First-principles data

Sr2Ni4GeP3 (Amm2) by vdW-DF-C09 => average DOS within approximately ±0.2 eV of the Fermi level 0.579 states/eV per atom
orthorhombic HfV3CN2 (Imm2, orthorhombic) by DFT-PBEsol => average DOS within approximately ±0.2 eV of the Fermi level 0.615 states/eV per atom